DFT results

regular Si-N bond near the Si3N4/Si(001) interface, 1.8 Å into the amorphous Si3N4 from interface 1, total charge 0, reaction: among the atoms of Si-N + H2, a step that breaks H-H and forms Si-H, Si-H and N-H by HSE06 + transition-state theory with a kT/h prefactor (remark: one path at one site in one model; a more direct path may be much lower; not checked against measurements) → order of magnitude, log10(k/s⁻¹), of the forward rate with zero-point vibrational energy correction at 125 °C -6.4, order of magnitude, log10(k/s⁻¹), of the forward rate with zero-point vibrational energy correction at 400 °C 1.7, decadic logarithm of the ZPVE-corrected rate constant of the reverse reaction in s⁻¹ at 125 °C 8.3, decadic logarithm of the ZPVE-corrected rate constant of the reverse reaction in s⁻¹ at 400 °C 10.4